Computed values

Compound & Space group & System & Method & Remark & Result \\
\hline
monoclinic Ti$_{3}$B$_{4}$ & C2/m & tin-on-titanium substitution ($\mathrm{Sn_{Ti}}$) (7-fold site), site fraction 1/15 & PET-OMAD-S (machine-learned potential) & - & substitution energy E$_{sub}$ 3.5 eV \\
tetragonal BeGaAlSe$_{4}$ & I$\bar{4}$ & indium-on-aluminum substitution ($\mathrm{In_{Al}}$), site fraction 1/8 & r²SCANh & - & computed widest gap in the density of states around E$_{F}$ 2.736 eV; computed energy of the lowest unoccupied state relative to the highest occupied state 2.736 eV \\
triclinic PdSeI$_{2}$(010) surface & P$\bar{1}$ & film 19.0 angstroms in thickness & r2SCAN & doubtful: the gap is so narrow that the bands may be crossed or inverted & computed band-gap energy 0.1 eV \\
SrCa3Pt & Pm-3m & - & HSE06 & - & Poisson's ratio (Hill) 0.252 \\
tetragonal BaZnTiSe$_{4}$(100) surface & P4/nbm & film 16.3 angstroms in thickness & HSE06 & - & ionization potential (IP) 6.4 eV \\
cubic TaRhCu$_{4}$ & F$\bar{4}$3m & - & PBEsol & - & heat of formation -0.1 eV atom⁻¹ \\
rhombohedral KAcSeTe(11$\bar{2}$0) surface & R3m & film 7.0 angstroms in thickness & HSE06 & - & ionization potential (IP) 4.5 eV \\
GeSi7C2 & R3m & neutral Si vacancy (site 2 of 7), 30-atom cell, from the pure elements & HSE06 & doubtful: it includes the strain energy of another functional's geometry & E$_{f}$ 2.4 eV \\
orthorhombic Cr$_{2}$Co$_{3}$Ir$_{3}$ & Fmmm & - & PBEsol & doubtful & Poisson's ratio (Hill) 0.193; aggregate compressional wave velocity V$_{P}$ 5.845 km s⁻¹; polycrystalline shear wave velocity 3.605 km s⁻¹; Debye temperature Θ$_{D}$ from the average sound velocity 516.7 K \\
rhombohedral Cd$_{4}$ZnO$_{5}$(11$\bar{2}$0) surface & R3m & film 3.5 angstroms in thickness & HSE06 & doubtful: it includes the strain energy of another functional's geometry & surface energy per unit area 0.5 J m-2 \\
monoclinic CaIrB(100) surface & C2/m & film 3.5 angstroms in thickness & PET-OMAD-S (machine-learned potential) & doubtful & surface energy per unit area 1.7 J m-2 \\
monoclinic MnFe$_{2}$Co$_{3}$Ni$_{6}$ & P2/m & silver-on-iron substitution ($\mathrm{Ag_{Fe}}$), site fraction 1/4 & r2SCAN & - & density of states within about 0.4 eV of the Fermi energy 0.765 states/eV per atom; spin polarization near E$_{F}$ -58.35 %; net spin magnetic moment per cell 34.64 μB; maximum spin magnetic moment on a single atom 3.517 μB \\